{"compound": "monoclinic Hg5S4O14", "space_group": "C2", "method": "rev-vdW-DF2", "formation energy [eV/atom]": -0.99}
{"compound": "orthorhombic Rb4NaGaP2", "space_group": "Ibam", "method": "GGA-PBEsol", "formation energy [eV/atom]": -0.30}